Calculated properties

Compound; System; Method; Remark; Result
protonolysis reaction TaCl5(g) + HBr(g) → TaBrCl4(g) + HCl(g); -; PW6B95-D3(BJ)//ωB97X-D3(BJ); the same calculation in ωB97M-V missed its lab check on activation energies; activation enthalpy at 298 K (from separated reactants, singlet path) 12.9 kJ/mol
protonolysis reaction AlF3(g) + HBr(g) → AlBrF2(g) + HF(g); -; PW6B95-D3(BJ)//ωB97X-D3(BJ); "the same calculation in ωB97M-V missed its lab check on activation energies; the saddle lies below the separated products"; activation enthalpy at 298 K (from separated reactants, singlet path) -21.8 kJ/mol
the gas-phase abstraction Nb((CH3)3CN)(N(CH3)2)3 + CH3 → Nb(CH3C(CH2)(CH3)N)(N(CH3)2)3 + CH4; -; PBE0-D3(BJ)//ωB97X-D3(BJ); the same calculation in ωB97M-V missed its lab check on activation energies; activation enthalpy at 298 K (from separated reactants, doublet path) 38.9 kJ/mol
gas-phase protolytic release of EtCpH from (EtCp)Rh(CO)2 by HCl, leaving RhCl(CO)2; EtCpH: 1-ethylcyclopentadiene; ωB97M-V//ωB97X-D3(BJ); "this method missed its lab check on activation energies; the saddle lies below the separated products"; activation enthalpy at 298 K (from separated reactants, singlet path) 97.8 kJ/mol
gas-phase ligand exchange Mo((CH3)3CN)2(N(CH3)2)2 + SiH2Cl2 → MoH((CH3)3CN)2(N(CH3)2) + SiHCl2N(CH3)2; -; ωB97M-V//ωB97X-D3(BJ); not checked against measurements; activation enthalpy at 298 K (from separated reactants, singlet path) -6.5 kJ/mol
gas-phase oxidative-addition pathway from RhCl(PF3) + HF to RhHClF(PF3); -; CCSD(T)//ωB97X-D3(BJ); "the same calculation in ωB97M-V missed its lab check on activation energies; its basis overbinds saddles with such heavy atoms, so the barrier is probably too low"; activation enthalpy at 298 K (from separated reactants, triplet path) 132.9 kJ/mol
gas-phase reaction CoCp(CO)2 + Si(OH)(OSiH3)3 → Co(OH)(CO)2 + Si(OSiH3)3(cyclo[CHCHCHCHCH]); "second reactant: a molecular model of a lone silanol; surface modeled: silica"; PW6B95-D3(BJ)//ωB97X-D3(BJ); "not checked against measurements; the saddle lies below the separated products; another of the model's groups binds in the highest saddle, which may lie too low"; activation enthalpy at 298 K (from separated reactants, triplet path) 141.0 kJ/mol
the gas-phase ligand exchange WH2Br3 + SiH4 → WH3Br2 + SiH3Br; -; PW6B95-D3(BJ)//ωB97X-D3(BJ); "not checked against measurements; strong spin-orbit coupling is left out"; activation enthalpy at 298 K (from separated reactants, doublet path) 52.9 kJ/mol